Formula  System  Method  Result
reactant-side complex on the gas-phase pathway from WCl5 + Si(OH)(OSiH3)3 to W(OSi(OSiH3)3)Cl4 + HCl  doublet; second reactant: a molecular model of a lone silanol; surface modeled: silica  ωB97X-D3(BJ)  H-Cl internuclear distance for the bond formed in going from reactants to products 2.71 Å; H–Cl Mayer BO (bond made in the reaction) 0.02
reactant-side complex on the gas-phase pathway from MoCl5 + SiF(OH)(OSiH3)2 to Mo(OSiF(OSiH3)2)Cl4 + HCl  doublet; second reactant: a molecular model of a silanol beside a fluoride; surface modeled: silica  ωB97X-D3(BJ)  H-Cl internuclear distance for the bond formed in going from reactants to products 2.78 Å; H–Cl Mayer BO (bond made in the reaction) 0.00
MoOCl4···HCOOH precursor complex on the gas-phase protolysis pathway to MoO(HCOO)Cl3 + HCl  2S+1 = 1  ωB97X-D3(BJ)  H-Cl internuclear distance for the bond formed in going from reactants to products 2.14 Å; H–Cl Mayer BO (bond made in the reaction) 0.12
transition state for the gas-phase protolysis reaction ZrCl4 + H2O2 → Zr(OOH)Cl3 + HCl  singlet reaction channel  ωB97X-D3(BJ)  r(H–Cl) for the bond being formed 1.42 Å; Mayer bond order of the incipient H···Cl bond 0.67
TS(CoCl2 + SiH4 → Co(SiH3)Cl + HCl, gas-phase silylation)  quartet path  ωB97X-D3(BJ)  r(H–Cl) for the bond being formed 1.42 Å; Mayer bond order of the incipient H···Cl bond 0.61
the gas-phase reaction HN(CH3)2 + SiCl(OSiH3)3 → HCl + Si(OSiH3)3(N(CH3)2)  second reactant: a molecular model of a chloride; surface modeled: silica  ωB97X-D3(BJ)  d(H–Cl) of the new bond in the first product 1.28 Å; Mayer bond order of the new H-Cl bond in the first product 0.99; length of the new silicon–nitrogen bond in the second reaction product 1.69 Å; Si–N Mayer bond order in the second product (new bond) 1.21; Hirshfeld charge of the reaction-site Si atom in the second product 0.57 e
the transition state of the gas-phase reaction SiCl3(CH2CH2CH3) + Si(OH)(OSiH3)3 → Si(OSiH3)3(OSiCl2(CH2CH2CH3)) + HCl  singlet path; second reactant: a molecular model of a lone silanol; surface modeled: silica  ωB97X-D3(BJ)  r(H–Cl) for the bond being formed 1.76 Å; Mayer bond order of the incipient H···Cl bond 0.33
the transition state of the gas-phase protolysis WCl5 + CH3OH → W(CH3O)Cl4 + HCl  doublet path  ωB97X-D3(BJ)  r(H–Cl) for the bond being formed 1.45 Å; Mayer bond order of the incipient H···Cl bond 0.66
the transition state of the gas-phase silylation MoOCl4 + SiHCl3 → MoO(SiCl3)Cl3 + HCl  singlet path  ωB97X-V  r(H–Cl) for the bond being formed 1.67 Å; Mayer bond order of the incipient H···Cl bond 0.32
NiCl2···CH3OH precursor complex on the gas-phase protolysis pathway to Ni(CH3O)Cl + HCl  triplet state  ωB97X-D3(BJ)  H-Cl internuclear distance for the bond formed in going from reactants to products 2.74 Å; H–Cl Mayer BO (bond made in the reaction) 0.03
reactant complex (RC) for MoCl4 + (CH3)3CNH2 → Mo((CH3)3CNH)Cl3 + HCl (protolysis, gas phase)  triplet state  ωB97X-D3(BJ)  H-Cl internuclear distance for the bond formed in going from reactants to products 2.61 Å; H–Cl Mayer BO (bond made in the reaction) 0.00
the transition state of the gas-phase silylation MoCl5 + SiH4 → Mo(SiH3)Cl4 + HCl  doublet path  ωB97X-V  r(H–Cl) for the bond being formed 1.58 Å; Mayer bond order of the incipient H···Cl bond 0.39
transition state (TS) of WCl5(g) + HOSiH2OSiH2OH(g) → W(OSiH2OSiH2OH)Cl4(g) + HCl(g)  doublet path; second reactant: a molecular model of a pair of neighbouring silanols; surface modeled: silica  ωB97X-D3(BJ)  r(H–Cl) for the bond being formed 1.48 Å; Mayer bond order of the incipient H···Cl bond 0.60
gas-phase reaction MoOCl4 + Si(NH2)(OSiH3)3 → MoO(NHSi(OSiH3)3)Cl3 + HCl  second reactant: a molecular model of an amino group on oxide; surface modeled: silicon oxynitride  ωB97X-D3(BJ)  length of the new hydrogen–chlorine bond in the second reaction product 1.28 Å; H–Cl Mayer bond order in the second product (new bond) 0.99
TS of the protolysis NbCl5(g) + (CH3)3CNH2(g) → Nb((CH3)3CNH)Cl4(g) + HCl(g)  singlet reaction channel  ωB97X-D3(BJ)  r(H–Cl) for the bond being formed 1.39 Å; Mayer bond order of the incipient H···Cl bond 0.73
the transition state of the gas-phase protolysis Co(tmeda)Cl2 + HI → Co(tmeda)ClI + HCl  quartet path; tmeda: tetramethylethylenediamine  ωB97X-D3(BJ)  r(H–Cl) for the bond being formed 1.62 Å; Mayer bond order of the incipient H···Cl bond 0.37